Calculated properties

With DFT-HSE06, we obtain for the (001) surface of tetragonal ordered Ge0.5Si0.5O2 (P-42_1m, no. 113) (16.7 Å slab) a calculated band gap of 2.76 eV.

With DFT-PBE, we obtain for a neutral N interstitial in Ge3N4 (P31c) (28-atom cell) a largest shift of a host atom of 0.556 Å.

With DFT-PBEsol, we obtain for O substituting for N (next to 6 Hf) in Hf3NbN4 (Pm-3m) (1 in 16) a density of states within about 0.4 eV of the Fermi level of 0.371 states/eV per atom.

With DFT-PBEsol, we obtain for a (0001)-cut slab of Co (≈12 Å thick, Co → Ru substitution at the outermost Co sites) a net moment of 0.92 μB per atom.

With r2SCAN+D3(BJ), we obtain for a sheet of MgZnI4 (P2/m) (1 layer) an ionization potential of 6.56 eV.

With DFT (LDA), we obtain for hexagonal YLa (P-6m2, no. 187) a lattice constant a of 3.553 Å, a lattice constant c of 5.727 Å, a density of 6.043 g/cm³, a mean distance to the nearest neighbour of 3.522 Å and a shortest distance between two atoms of 3.522 Å.

With PET-OMAD-S (machine-learned potential), we obtain for trigonal MgSr2H6 (P-3m1, no. 164) a volume of 11.6 Å³ per atom.

Calculations on a neutral missing germanium atom in tetragonal Zr2GeSiS2 (P-4m2, no. 115) (24-atom supercell, referenced to the pure elements) with DFT-PBEsol yield a defect formation energy of 2.14 eV.

Calculations on a neutral Nb vacancy in Nb2AlC MAX phase (P63/mmc) (32-atom cell) with DFT-PBE yield a density of states within about 0.4 eV of the Fermi level of 0.403 states/eV per atom.

With DFT-PBE, we obtain for the (111) surface of auricupride (Cu3Au) (8.6 Å slab) a density of states within about 0.2 eV of the Fermi level of 0.301 states/eV per atom.

With DFT-PBE, we obtain for a magnesium-for-sodium substitution in hexagonal NbNaS2 (P6_3/mmc, no. 194) (1 in every 8 substituted) a substitution energy of 1.20 eV.

With DFT-PBEsol, we obtain for the (11-20) surface of trigonal PdTeSe (P3m1, no. 156) (9.9 Å slab) (remark: doubtful: it includes the strain energy of another functional's geometry) a surface energy of 0.68 J/m².